DFT results

MACE-MPA-0 (machine-learned potential) gives CaMgTi4O8 (space group Amm2) a bulk modulus of 188 GPa.

PET-OMat-S (machine-learned potential) gives the (110) surface of FeAl (space group Pm-3m) (6.0 Å film) a surface energy γ of 1.96 J/m².

revPBE+D3(BJ) gives As₄Si₃ (space group P4̄3m, cubic) a formation energy of 0.00 eV atom⁻¹.

RPBE predicts that Co₂SnZn (space group P4/mmm, tetragonal) has a magnetic moment of 0.12 μB per atom.

In experiments on NiSi (Pnma), the work function is 4.7 eV. WC gives the (001) surface plane of B20 nickel monosilicide (8.9 Å thick layer) a vacuum work function of 4.68 eV.

PBE+D3 gives BaCsNa₄ (space group P6̄m2, hexagonal) an electronic DOS in a window of about ±0.4 eV centered on the Fermi energy of 0.754 states/eV per atom.

PBE gives the (001) surface of SrSi2 (space group P4132) (6.6 Å film) a vacuum work function of 3.39 eV.

r2SCAN predicts that neutral H in an interstitial position in benitoite-type BaO₉Si₃Ti (28-atom host supercell) has a calculated largest gap near E_F of 3.671 eV and a calculated HOMO-LUMO gap of 0.103 eV.

PBE gives the (100) surface plane of HfO₄Sn (space group Cmmm, orthorhombic) (10.3 Å thick layer) an IP of 7.25 eV.

PBEsol gives a Hg atom occupying an In lattice site in In₂N₇Sc₅ (space group Immm, orthorhombic) (1 of 4 replaced) a calculated largest gap near E_F of 0.655 eV and a calculated HOMO-LUMO gap of 0.000 eV.

r2SCAN predicts that trisodium oxybromide (Na₃OBr) (space group Pm3̄m, cubic) has a m_e* of 0.32 m_e.

r2SCAN predicts that the (010) surface plane of BeS₂SeZn₂ (space group Imm2, orthorhombic) (22.2 Å thick layer) has a surface energy γ of 0.58 J/m².